Task: estimate the r2SCAN result for LaSb$_5$O$_{12}$ [#166] (absolute temperature 600 K).
Answer: median free path ℓ of the phonons that carry heat 19 nm, thermal-conductivity-weighted median phonon group velocity 2.7 km/s and median relaxation time of heat-carrying phonons 7.3 ps

Task: estimate the r2SCAN result for LiLaS$_2$ [#14] (absolute temperature 300 K).
Answer: median free path ℓ of the phonons that carry heat 24 nm, thermal-conductivity-weighted median phonon group velocity 2.7 km/s and median relaxation time of heat-carrying phonons 9.1 ps